crystal, space group, case, theory, remark, conduction band minimum below the vacuum level [eV]
tetragonal ordered CdSn₀.₅Si₀.₅P₂(100) surface, #82, 8.6 Å film, HISS, -, 3.92
tetragonal Cs₂GeF₂Cl₄(100) surface, #139, 3.5 Å film, HSEsol+SOC, -, 2.37
monoclinic calcium tungsten oxide (Ca₂WO₅), #5, "(001) face, 16.1 Å film", HSE06, -, 1.23
orthorhombic NbK₃Se₂Te₂(110) surface, #42, 16.2 Å film, PBEsol, -, 3.78
orthorhombic Bi₂S₂Se(010) surface, #71, 13.8 Å film, r²SCAN, -, 4.28
HfSSe, C2/m, "sheet, 2 layers", mTASK, -, 4.58
monoclinic barium silver bismuth sulfide (BaAgBiS₃), #11, "(001) face, 8.8 Å film", optB88-vdW, -, 3.78
AlB5N6, C2, "(100) surface, 4.0 Å film", TASK, -, 5.41
monoclinic bismuth tantalum oxide (BiTaO₄), #8, "(010) face, 7.9 Å film", PBEsol, -, 3.65
YScCS, P63mc, "(11-20) surface, 3.5 Å film", r²SCAN, -, 2.14
trigonal ordered Ga₀.₅Al₀.₅P₀.₇₅As₀.₂₅(112̄0) surface, #156, 9.7 Å film, HSE06, -, 3.69
ordered In₀.₅Ga₀.₅Se₀.₇₅Te₀.₂₅, -, "neutral V_Se (site 3 of 3) in a sheet, 32-atom cell", r²SCAN, doubtful, 4.45
In4HgSe3, Pmn21, "(010) surface, 8.0 Å film", HSE06, -, 3.44
TiSn4S5Se5, -, sheet, HISS, -, 5.48
CsSrBr3, R3c, "(11-20) surface, 4.2 Å film", PBEsol+D3(BJ), -, 1.61
ZrI2, -, "neutral I vacancy (site 2 of 2) in a sheet, 36-atom cell", LDA, -, 3.71
Mg3Zn3S5Se, Cm, "(010) surface, 11.8 Å film", r²SCAN, -, 3.10
orthorhombic thallium iodide (TlI₃), #62, "(010) face, 15.5 Å film", PBEsol, -, 4.51
monoclinic Sb₃AsSe₆, #11, "nanosheet, 2 layers", rev-vdW-DF2, -, 4.58
tetragonal Cs₂TeCl₄Br₂(101) surface, #139, 12.2 Å film, rSCAN, -, 3.40
rhombohedral SiSbTe₃, #148, "nanosheet, 1 layer", HSE12s, -, 3.81
rhombohedral InZnPS(112̄0) surface, #160, 16.0 Å film, r2SCAN+D3(BJ), -, 3.82
rhombohedral rubidium scandium sulfide (RbScS₂), #166, "(112̄0) face, 7.6 Å film", TASK, -, 1.40
monoclinic AgCsTeS₃(001) surface, #14, 8.2 Å film, HSE06, -, 2.50
tetragonal lanthanum vanadium nickel phosphide (LaVNiP₂), #119, "(100) face, 3.8 Å film", HSE06, -, 3.23
tetragonal nickel aluminum sulfide (NiAlS₂), #122, "(110) face, 3.7 Å film", HSE06, -, 3.32
Li2O, P42/mnm, "(001) surface, 13.8 Å film", r²SCAN, -, 1.42
calcium tin telluride (CaSn₂Te₃), -, "film, in (001) orientation,, about 13 Å thick ({110} on the underlying cubic axes), with S for the outermost Te", PBEsol, -, 4.29
monoclinic cobalt chloride (CoCl₃), #12, "nanosheet, 3 layers", HSE06, -, 4.87
monoclinic FrAsSe₃(100) surface, #4, 4.9 Å film, PBEsol, -, 3.53
post-perovskite SnCaO₃(110) surface, -, 9.0 Å film, HSE06, -, 3.49
HgZnSe2, Cm, "(010) surface, 10.3 Å film", HISS, -, 4.28